Simulation summary

Task: estimate the r2SCAN+rVV10 result for the reaction SiHCl* → SiCl* + H* (decomposition of an adsorbed fragment; the group's H moves to a surface Si atom that is bonded to its site) bridging neighbouring atoms of two dimers in one row (Si and Si) on otherwise bare Si(001)-(2×1) (surface cell area 2.36 nm²) (remark: this method missed its lab check on barriers; a spin crossing wasn't calculated; a state with two lone dangling bonds may have a lower, spin-polarized form; its electronic state is in doubt).
Answer: activation energy of the reverse reaction 0.95 eV

Task: estimate the rev-vdW-DF2//r2SCAN+rVV10 result for the etch step (*N)2(*NH)Ge(NH2) + HF(g) → (*N)2(*NH)GeF + NH3(g) (HF replacing NH2; Ge in place of the reacting Si atom) on β-Si3N4(0001) with 6.0 NH2 and 6.0 NH per nm² (1.50 nm² cell) (remark: r2SCAN+rVV10 missed its lab check on barriers; a higher saddle may lie on the way; the saddle covers only a later part of the step; the saddle covers only part of the step).
Answer: reverse barrier from the adsorbed products 1.08 eV

Task: estimate the r2SCAN+rVV10 result for the reaction O-H* + HfCl4 → O-HfCl3* + HCl (first ligand exchange) on α-Al2O3(0001), hydroxylated, 15.3 bridging OH groups/nm² (surface cell area 1.37 nm²) (remark: this method missed its lab check on barriers; other bonds change too).
Answer: reverse barrier from the adsorbed products 0.89 eV

Q: What does DFT (r2SCAN) give for a near-interface Si dangling bond with two Si and one O back-bonds at SiO2 on Si-strained Si0.75Ge0.25(001) (0.7 Å into the Si0.75Ge0.25 from interface 2, total charge -1, reaction: Si-H + H in a bond of the channel → bare Si + H2) (remark: one path at one site in one model; the bonds that change differ from those named; the products have a lower arrangement; the same calculation in HSE06 missed its lab check)?
A: The reverse reaction barrier is 0.14 eV and the reaction energy (negative = exothermic) is 0.81 eV.

Q: What does hybrid DFT (HSE06) give for near-interfacial V_O in an amorphous HfO2/InGaZnO4 bilayer, both layers amorphous (2.0 Å into the amorphous InGaZnO4 from interface 2, total charge +2, reaction: H in the O vacancy + H on a nearby anion → the vacancy + H2) (remark: one path at one site in one model; an end point may not be fully relaxed; may include a change elsewhere in the stack; a higher saddle may be missing; not checked against measurements)?
A: The reverse reaction barrier is 0.82 eV.

Q: What does RPBE//r2SCAN+rVV10 give for the ligand transfer O* + SF4 → O-SF3* + F*, which hands F to a top Si atom (originally bonded to 4 O) on a-SiO2 carrying 1.4 free OH nm⁻² (surface unit cell of 1.45 nm²) (remark: not checked against measurements; one patch of a glass that a learned potential made; other bonds change too; the site is in a strained three-membered ring; the surface is metastable, as it has a lower form)?
A: The activation energy of the reverse reaction is 2.07 eV.

Q: What does r2SCAN+rVV10 give for a Ga dangling bond (backed by three N) near the interface of Al2O3 on Al0.25Ga0.75N(0001) (0.9 Å into the Al0.25Ga0.75N from interface 1, the Ga face, (0001), of Al0.25Ga0.75N against Al2O3, total charge 0, reaction: Ga-H + HF → Ga-F + H2) (remark: one path at one site in one model; an end point may not be fully relaxed; the products have a lower arrangement; not checked against measurements)?
A: The reverse reaction barrier is 0.83 eV and the reaction energy (negative = exothermic) is -0.58 eV.

Q: What does HSE06-D3(BJ)//r2SCAN+rVV10 give for the etch step *TiCl2 + *O + HF(g) + HF(g) → *TiCl2-F + *O-H + HF(g) (HF splitting its H-F bond over TiCl2 and O, with a second HF as the proton's relay) on chlorinated (110) surface of rutile TiO2 bearing 2.6 Cl/nm² at terminal sites and 2.6 Cl/nm² at bridging sites (site with one Ti having initial d(Ti–O) = 1.83, 1.84, 1.96, 2.01 Å and d(Ti–Cl) = 2.47, 2.50 Å, cell area 1.15 nm²) (remark: not checked against measurements; a barrierless path may exist; a higher saddle may lie on the way; includes the strain of a crowded layer; other bonds change too; sensitive to the slab's thickness; the barrier may be largely the molecule's release from another site; the product isn't quite the equation's; the saddle covers only a later part of the step; the saddle covers only part of the step)?
A: The reverse barrier from the adsorbed products is 1.44 eV.

Q: What does hybrid DFT (HSE06) give for a threefold-coordinated C atom on a top-layer Si site (three C neighbors, one dangling bond) near the polar 4H-SiC/SiO2 interface in model 4 (0.9 Å into the 4H-SiC from interface 1, the Si face, (0001), of 4H-SiC against SiO2, total charge 0, reaction: C-H → bare C + H in a nearby bond) (remark: one path at one site in one model; the products have a lower arrangement; this method missed its lab check)?
A: The reverse reaction barrier is 1.03 eV and the reaction energy (negative = exothermic) is 3.63 eV.

Q: What does r2SCAN+rVV10 give for the etch step *Hf + *OH + HF(g) + NH3(g) → *Hf-F + H2O(g) + NH3(g) (HF turning OH into H2O, with NH3 as the proton's relay) on aminated m-HfO2(001) (3.8 bridging NH2/nm², 3.8 bridging OH/nm²) (surface unit cell of 1.06 nm²) (remark: not checked against measurements; other bonds change too; the barrier may be largely the molecule's release from another site; the surface is metastable, as it has a lower form)?
A: The reverse barrier from the adsorbed products is 0.57 eV and the maximum energy climb along the path through desorption, from any state to a later one is 1.58 eV.

Q: What does rev-vdW-DF2//r2SCAN+rVV10 give for the reaction Ge2H6(g) → GeH3* + GeH3* (dissociative adsorption; GeH3 goes to the Si atom and GeH3 to the C atom) at the two atoms of one dimer (bare Si and bare C) on H/Si(001)-(2×1), H-covered everywhere but the reaction site (surface cell area 2.36 nm²) (remark: r2SCAN+rVV10 missed its lab check on barriers; other bonds change too; the product isn't quite the equation's)?
A: The activation energy of the reverse reaction is 1.08 eV.

Q: What does HISS give for a regular Si-O bond near the interface of SiO2 on the polar faces of GaN (1.3 Å into the amorphous SiO2 from interface 1, the Ga face, (0001), of GaN against SiO2, total charge 0, reaction: Si-O + H2O → Si-OH + H-O) (remark: one path at one site in one model; an end point may not be fully relaxed; more than one step, with one saddle converged; the path dips below its end; the products have a lower arrangement; not checked against measurements)?
A: The reverse reaction barrier is 1.96 eV.

Q: What does hybrid DFT (HSE06) give for silicon dangling bond with two Si neighbors and one O neighbor, near the interface between Si(001) and SiO2 (1.2 Å into the Si from interface 1, total charge 0, reaction: Si• + NH3 → Si-NH2 + H) (remark: one path at one site in one model; the released atom ends up bonded, not free; an end point may not be fully relaxed; more than one step, with one saddle converged; the path dips below its end; not checked against measurements)?
A: The reverse reaction barrier is 0.59 eV.

Task: estimate the rev-vdW-DF2//r2SCAN+rVV10 result for the reaction Si3H8(g) → Si2H5* + SiH3* (dissociative adsorption) at the two atoms of one dimer (bare Ge and bare Ge) on Cl/Ge(001)-(2×1), Cl-covered everywhere but the reaction site (surface cell area 2.56 nm²) (remark: r2SCAN+rVV10 missed its lab check on barriers; one fragment hasn't reached its own site; other bonds change too).
Answer: activation energy of the reverse reaction 0.10 eV

Task: estimate the r2SCAN+rVV10 result for the etch step (*Ge)(*Si)(*SiCl)GeCl + HCl(g) → (*Ge)(*SiCl)GeCl2 + *SiH (HCl breaking the Ge-Si back bond) on Si0.5Ge0.5(100)-(2×1), with one Cl on each dimer atom (at the Ge that starts bonded to Cl at 2.16, Si at 2.41, Si at 2.47 and Ge at 2.44 Å, whose 2.41 Å bond breaks, 1.22 nm² cell) (remark: this method missed its lab check on barriers; a higher saddle may lie on the way; a lower path may exist; one random arrangement of the alloy; other bonds change too; the product probably lies well above its usual form).
Answer: reverse barrier height 0.84 eV

Q: What does RPBE//r2SCAN+rVV10 give for the etch step *Ga + *OH + HCl(g) → *Ga-Cl + H2O(g) (HCl turning OH into H2O) on (0001)-oriented GaN whose top Ga sites are 75% OH-covered and otherwise H2O-covered (surface unit cell of 1.05 nm²) (remark: not checked against measurements; a higher saddle may lie on the way; other bonds change too; the polar slab has an unscreened field; the saddle covers only a later part of the step; the saddle covers only part of the step; the saddle may be that of another motion; the surface is metastable, as it has a lower form)?
A: The reverse barrier from the adsorbed products is -0.15 eV.